Q: What does r2SCAN meta-GGA give for orthorhombic SrNb₂O₄ (strontium niobium oxide) (#57)?
A: The r2SCAN-BTE phonon thermal conductivity at 300 K, maximised over all directions is 28.96 W m-1 K-1.

Q: What does r2SCAN+rVV10 give for tetragonal Sc₂GeTe₄(101) surface (#122) (remark: perhaps lowered by a distortion)?
A: The specific surface energy is 0.45 J/m².

Q: What does r2SCAN's bands fitted to HSE06's (with spin-orbit coupling) give for rhombohedral TlYTe₂ (thallium yttrium telluride) (#166)?
A: The energy gap Eg of the band structure used, at the HSE06+SOC level is 0.88 eV.

Q: What does r2SCAN meta-GGA give for orthorhombic Li-Mg-Cd compound LiMgCd (#63)?
A: The ρ_calc is 4.11 g/cc, the atomisation energy per atom is 1.65 eV atom⁻¹ and the DOS(EF) is 0.266 per eV per atom.

Task: estimate the r2SCAN meta-GGA result for ZrNb2AlC2 (P63/mmc).
Answer: r2SCAN electron-phonon resistivity at 300 K in the lowest-resistivity direction 13.88 micro-ohm cm

Q: What does r2SCAN meta-GGA give for Ga2GeSe (I-42d)?
A: The heat of formation is -0.35 eV atom⁻¹.

Task: estimate the r2SCAN meta-GGA result for the (001) surface of Ir2InB2 (I4/mmm).
Answer: specific surface energy 1.24 J/m²

Q: What does r2SCAN meta-GGA give for triclinic PtSi₃P₂(102) surface (#1) (remark: may be polar)?
A: The specific surface energy is 1.33 J/m².

Q: What does r2SCAN+rVV10 give for the (013) surface plane of orthorhombic ZrSnSe₄ (zirconium tin selenide) (#44)?
A: The specific surface energy is 0.30 J/m².

Task: estimate the r2SCAN meta-GGA result for orthorhombic Mg₃CdS₄ (magnesium cadmium sulfide) (#31).
Answer: heat of formation -1.44 eV atom⁻¹

Q: What does r2SCAN meta-GGA give for monoclinic strontium dialuminate (SrAl₄O₇) (#15)?
A: The ρ_calc is 3.25 g/cc, the ΔE vs. competing phases is 13 meV/atom and the atomisation energy per atom is 6.32 eV atom⁻¹.
As measured, SrAl4O7 (β, orthorhombic, Cmme) has a density of 4.84 g/cm³ (single crystal, X-ray density, phase prepared at high pressure).

Task: estimate the r2SCAN meta-GGA result for hexagonal Sc-Fe-Ir compound Sc₂Fe₃Ir (#194).
Answer: B0 128 GPa

Q: What does Meep, on r2SCAN give for orthorhombic Y-Sc-Zn compound YSc₂Zn (#62) (gap: HSE06, wavelength: 365, period: 100, width: 30, height: 150)?
A: The wire grid polarizer contrast ratio at 365 nm is 19.5 dB and the wire-grid transmission for the passed polarisation at 365 nm is 63 %.

Task: estimate the r2SCAN meta-GGA result for rhombohedral Li-Cd-In compound Li₃Cd₂In₃ (#160).
Answer: volume 20.5 Å³/atom

Task: estimate the HSE06 hybrid DFT result for trigonal InGeTe₃ (#162).
Answer: calculated VBM–CBM gap 0.67 eV

Task: estimate the r2SCAN meta-GGA result for monoclinic LaMoN₃ (lanthanum molybdenum nitride) (#15).
Answer: heat of formation -1.11 eV atom⁻¹